Calculated properties

At the r2SCAN+rVV10 level, the nickel selenide NiSe4 (P21/c) shows a density of 6.11 g/cm³, an energy above competing phases of 112 meV/atom, a cohesive energy of 3.24 eV/atom and a states at Fermi level of 0.48 per eV per atom.

According to r2SCAN+U, SrLaMnRhO6 (R3) has a density of 6.78 g/cm³ and an energy above competing phases of 25 meV/atom.

At the r2SCAN+rVV10 level, the niobium molybdenum manganese phosphide NbMoMn3P5 (P21/m) shows a density of 5.98 g/cm³, an energy above competing phases of 20 meV/atom, a cohesive energy of 4.80 eV/atom and a states at Fermi level of 0.42 per eV per atom.

At the r2SCAN level, Li6Mn2ON2S (P4bm) shows a density of 2.87 g/cm³, an energy above competing phases of 91 meV/atom and a cohesive energy of 3.69 eV/atom.

At the r2SCAN+rVV10 level, the sodium gallium tin antimonide NaGa4SnSb3 (P-43m) shows a density of 5.34 g/cm³, an energy above competing phases of 54 meV/atom, a cohesive energy of 2.97 eV/atom and a states at Fermi level of 0.00 per eV per atom.

According to r2SCAN, the barium tungsten indium phosphide Ba3WInP4 (I4/mcm) has a density of 5.32 g/cm³, an energy above competing phases of 284 meV/atom, a cohesive energy of 4.04 eV/atom and a states at Fermi level of 0.58 per eV per atom.

According to r2SCAN+rVV10, ZrAs2Se5 (P-1) has a density of 4.85 g/cm³, an energy above competing phases of 28 meV/atom and a cohesive energy of 3.85 eV/atom.

According to r2SCAN, the barium aluminum zirconium oxide BaAl2ZrO6 (C2/c) has a density of 4.46 g/cm³ and an energy above competing phases of 32 meV/atom.

According to r2SCAN, the Co-Ir compound CoIr (Pnma) has a density of 16.50 g/cm³, an energy above competing phases of 49 meV/atom, a cohesive energy of 5.88 eV/atom and a states at Fermi level of 1.09 per eV per atom.

At the r2SCAN level, ordered Mg0.75Zn0.25O (Cm) shows a density of 3.56 g/cm³, an energy above competing phases of 82 meV/atom and a cohesive energy of 4.80 eV/atom.

According to r2SCAN, Be12Sb4O21 (P31m) has a density of 4.53 g/cm³, an energy above competing phases of 17 meV/atom and a cohesive energy of 5.53 eV/atom.

According to r2SCAN, Mg3Au2Al5 (C2/m) has a density of 5.52 g/cm³, an energy above competing phases of 18 meV/atom, a cohesive energy of 3.30 eV/atom and a states at Fermi level of 0.31 per eV per atom.